crystal & space group & theory & hole mass (harmonic mean over directions) [m_e] \\
\hline
Pb₂CdS₂Se & P3̄m1, #164 & TASK & 0.468 \\